crystal, symmetry, case, theory, result
W2Ni intermetallic, "I4/mmm, tetragonal", "(100) facet, t_film = 8.0 Å", RPBE, DOS within ~0.2 eV of E_F 0.951 states/eV per atom
Bi3S2SbSeTe3, "Cm, monoclinic", -, PBE+D3, harmonic mean of the directional hole effective masses 0.236 mₑ; enthalpy of mixing ΔH_mix from the Cm end members Bi3SbS3Te3 and Bi3SbSe3Te3 -3.695 meV atom⁻¹
M'-O4TaY (010) surface, "P2/c, monoclinic", t_film = 16.6 Å, PBEsol, electron affinity 3.42 eV
pyrite-type NiS2, "Pa-3, cubic", "Sn_Ni center, x_Sn = 12.5%", PBEsol, "a 5.633 Å; ⟨d_NN⟩ (dopant site, 6-fold coordination) 2.606 Å; per-atom volume change ΔV/V_0 6.235 %"